First-principles data

Q: What does r2SCAN+rVV10 with HSE06 band edges give for Mo2N (001) on a SrSnO3 (010) substrate (remark: this method failed a lab check: a barrier's change between two metals on one substrate)?
A: The electron barrier height is 0.302 eV and the hole barrier height is 3.27 eV.

Task: estimate the r2SCAN+rVV10 with HSE06 band edges result for IrO2 (100) on a Ca3WO6 (010) substrate (remark: this method failed a lab check: a barrier's change between two metals on one substrate).
Answer: electron barrier height 1.32 eV and hole barrier height 3.30 eV

Q: What does r2SCAN with HSE06 band edges give for Ir on Si(110)?
A: The electron barrier height is 0.617 eV and the hole barrier height is 0.502 eV.
Experimentally, Ir on Si has a Schottky barrier for electrons of 0.9 eV ((111) face, laterally homogeneous, image-force corrected, I/V) and a Schottky barrier for holes of 0.25 eV ((001) face, laterally homogeneous, image-force corrected, I/V).

Q: What does r2SCAN+rVV10 with HSE06 band edges give for Pt (111) on an IrF3 (0001) substrate (remark: this method failed a lab check: a barrier's change between two metals on one substrate)?
A: The electron barrier height is 2.30 eV and the hole barrier height is 0.925 eV.

Task: estimate the r2SCAN+rVV10 with HSE06 band edges result for LaSn3 (110) on a WS2 (0001) substrate (remark: this method failed a lab check: a barrier's change between two metals on one substrate).
Answer: electron barrier height 0.390 eV and hole barrier height 1.11 eV

Q: What does r2SCAN with HSE06 band edges give for the CdSe (10-10)–Ag interface (remark: this method failed a lab check: a barrier's change between two contacts on one III–V crystal; this method failed a lab check: a barrier's change between two nitrides or other such compounds on Si or Ge)?
A: The electron barrier height is 0.0219 eV and the hole barrier height is 1.39 eV.
Measurements on Ag on CdSe find a Schottky barrier for electrons of 0.43 eV (298 K, vacuum-cleaved surface, photoresponse).

Task: estimate the r2SCAN+rVV10 with HSE06 band edges result for Pm-3m TbHg(100) on Pm-3m BaSnO3(100) (remark: this method failed a lab check: a barrier's change between two metals on one substrate; 4f levels left out).
Answer: electron barrier height -0.966 eV and hole barrier height 3.55 eV

Q: What does r2SCAN+rVV10 with HSE06 band edges give for DyH2 (111) on a hexagonal GaN (0001)A substrate (remark: this method failed a lab check: a barrier's change between two metals on one substrate; 4f levels left out)?
A: The electron barrier height is 1.12 eV and the hole barrier height is 2.08 eV.